First-principles data

## Rb8Fe2O7 (P21/c, monoclinic)
r2SCAN+U results
electron density-of-states effective mass: 0.50 m_e
conduction band effective density of states Nc at 300 K: 8.8e+18 per cm³
E(next same-spin CB) − E(lowest CB): 0.29 eV
hole DOS effective mass: 18 m_e
300 K effective density of valence-band states NV: 1.9e+21 per cm³
ΔE to next VB (same spin): 0.00 eV

## Fe2Pd5Au2 (C2/m, monoclinic)
r²SCAN results
mean Bader atomic volume of iron: 10.9 Å³
mean Bader atomic volume of palladium: 15.4 Å³
mean Bader atomic volume of gold: 18.3 Å³

## RbNaSeO4 (P63)
r2SCAN shifted to the HSE06 gap results
n(E ⊥ c) at 589 nm: 1.55
nc(589 nm): 1.54

## Cs3NaHg2H8 (P-3m1, trigonal)
r²SCAN results
average QTAIM charge of Cs: 0.80 e
average QTAIM charge of Na: 0.84 e
average QTAIM charge of Hg: 0.12 e
average QTAIM charge of H: -0.43 e

## MnFeO(BO3) (Pnma, orthorhombic)
HSE06 results
theoretical VBM–CBM gap: 1.52 eV

## YBi2Cu2O4Te2 (I4/mmm, tetragonal)
r2SCAN+rVV10 results
enthalpy of formation: -1.51 eV per atom

## CaPdAg4 (F-43m, cubic)
r²SCAN results
real permittivity ε′ at 633 nm: -9.1
imaginary part of the relative permittivity at 633 nm: 9.6

## RbK2GaAs2 (Ibam)
r2SCAN+rVV10 results
energy separation between the two highest valence bands: 0.03 eV